First-principles data

* β-Si3N4(0001) with 6.0 NH2 and 6.0 NH per nm², reaction N-SiI3* + NH3 → N-SiI2(NH2)* + HI (co-reactant's ligand exchange; following N-H* + SiI4 → N-SiI3* + HI; the grafted Si is bonded to one NH of the surface), 1.50 nm² cell: transition-state theory on RPBE//r²SCAN+rVV10 (remark: r2SCAN+rVV10 missed its lab check on barriers) log10 of the gas-surface reaction rate per available site (s⁻¹) at a reactant partial pressure of 1 Torr and 100 °C -8.7, log10 of the gas-surface reaction rate per available site (s⁻¹) at a reactant partial pressure of 1 Torr and 200 °C -6.6, log10 of the gas-surface reaction rate per available site (s⁻¹) at a reactant partial pressure of 1 Torr and 300 °C -5.2, log10 of the gas-surface reaction rate per available site (s⁻¹) at a reactant partial pressure of 1 Torr and 400 °C -4.3
* the gas-phase reaction MoCp2 + C6H5OH → MoH(OC6H5)Cp2, second reactant: a molecular model of a phenolic hydroxyl; surface modeled: an oxidised carbon mask, or a resist: PW6B95-D3(BJ)//ωB97X-D3(BJ) (remark: not checked against measurements) H(TS) − H(separated reactants) at 298 K on the singlet (S = 0) surface 28.0 kJ/mol
* clean, distorted cubic TaN(100) surface, surface Ta atom (bonded to H and 5 N; 0.6 Å below the adsorbate-free surface's top heavy atom) beside intact adsorbed SiH(NMe2)3, coverage 0.65 per nm²: RPBE ΔSCF on r²SCAN+rVV10 geometries (remark: its lab check passed, but had no case like this; the thin slab distorts; the surface is metastable, as it has a lower form; the slab is probably too thin, so it may be 0.4 eV off) Ta 4f7/2 binding energy shift relative to the substrate peak -0.21 eV
* gaseous AlMe2(NC4H8), name: dimethyl(pyrrolidino)aluminium: binary-encounter-Bethe (BEB) theory on Hartree-Fock orbitals with an ωB97M-V threshold (remark: not checked against measurements) total ionisation cross section σ_ion for 10 eV electrons 0.384 Å², total ionisation cross section σ_ion for 12 eV electrons 0.943 Å², total ionisation cross section σ_ion for 15 eV electrons 2.85 Å², total ionisation cross section σ_ion for 20 eV electrons 7.60 Å², total ionisation cross section σ_ion for 30 eV electrons 14.4 Å², total ionisation cross section σ_ion for 50 eV electrons 20.0 Å²
* bare (1̄11) surface of monoclinic ZrO₂, surface Zr atom (bonded to 6 O, and to F of the adsorbate; 1.4 Å below the adsorbate-free surface's top heavy atom; one of 2 alike) beside intact adsorbed SiF4, coverage 0.75 per nm²: PBEsol ΔSCF on r²SCAN+rVV10 geometries (remark: its lab check passed, but had no case like this; at best metastable, as a reacted form is lower; less sure for a transition metal in a compound) Zr 3d5/2 binding energy shift relative to the substrate peak 0.17 eV
* gallium mononitride (GaN), Al_{Ga}–Mn_{Ga} complex, charge -1, spin 5/2, about C1 symmetry, nucleus: Ga with 4 N at 1.90 to 1.96 Å, 3.2 Å from the atom with the most spin: DD-PBE0 on HSE06 geometries nuclear quadrupole coupling constant (NQCC) of gallium-69 -12.7 MHz, spin-up minus spin-down electron count in the atom's Voronoi cell 0.010 electrons
* gaseous TiF4(OMe2), name: (dimethyl ether)tetrafluorotitanium: binary-encounter-Bethe (BEB) theory on G0W0 levels//ωB97X-D3(BJ) (remark: not checked against measurements) total ionisation cross section σ_ion for 12 eV electrons 0.00506 Å², total ionisation cross section σ_ion for 15 eV electrons 0.321 Å², total ionisation cross section σ_ion for 20 eV electrons 2.89 Å², total ionisation cross section σ_ion for 30 eV electrons 7.66 Å², total ionisation cross section σ_ion for 50 eV electrons 12.6 Å², total ionisation cross section σ_ion for 70 eV electrons 14.5 Å²
* beta-gallia (C2/m, monoclinic), S_{O}–Va_{Ga} complex, on the Ga site with 4 O neighbours at a mean 1.84 Å and the O site with 3 Ga neighbours at a mean 1.87 Å, net spin 0 μB at charge +3 and 1 μB at charge +2: DFT-r2SCAN (remark: it has rearranged away from the named sites; the same atoms are lower as another defect; one charge is never the lowest (negative U); one vibration describes it poorly; from an extrapolated curve; such barriers missed their lab check, and real ones can be far lower) electron capture barrier Eb (classical, CCD, initial charge state q = +3) 0.16 eV, Marcus barrier for conduction-band electron capture by the +3 charge state 0.15 eV